First-principles data

Mn3SbN in P-4m2, j: 1.2, double counting: fixed, bands: r2scan, kelvin: 600 by r²SCAN+DMFT at 600 K with J = 1.2 eV and a fixed double counting, paramagnetic, with an assumed rate for phonons (remark: sensitive to the assumed scattering) → DMFT thermopower in the paramagnetic state at 600 K 9 μV K⁻¹
trigonal Fe<sub>3</sub>CoSi<sub>4</sub> in P3, double counting: fixed, bands: r2scan, kelvin: 600 by r²SCAN+DMFT at 600 K with a fixed double counting, paramagnetic, with an assumed rate for phonons (remark: sensitive to the assumed scattering) → DMFT thermopower in the paramagnetic state at 600 K -45 μV K⁻¹
trigonal Fe<sub>7</sub>Co<sub>2</sub> in P-3m1 by r²SCAN+DMFT at 600 K with a fixed double counting, paramagnetic, with an assumed rate for phonons → DMFT thermopower in the paramagnetic state at 600 K 0.0 μV K⁻¹
FePd4 in I4/m by r²SCAN+DMFT at 600 K with a fixed double counting, paramagnetic, with an assumed rate for phonons (remark: sensitive to the assumed scattering) → DMFT thermopower in the paramagnetic state at 600 K 16 μV K⁻¹